Computed values

Fe1 Mn2 Si1 (No. 47)
functional: PET-OMat-S (machine-learned potential)
volume: 10.9 Å³ per atom